{"formula": "LiBF4·H2O", "sg": "Pnna", "xc": "DFT-r2SCAN", "E_hull [meV/atom]": 0.0, "atomisation energy per atom [eV per atom]": 4.57, "ρ [g/cm³]": 2.21}
{"formula": "CuCdGe2O6", "sg": "C2/c", "xc": "r²SCAN+U", "E_hull [meV/atom]": 37, "ρ [g/cm³]": 5.40}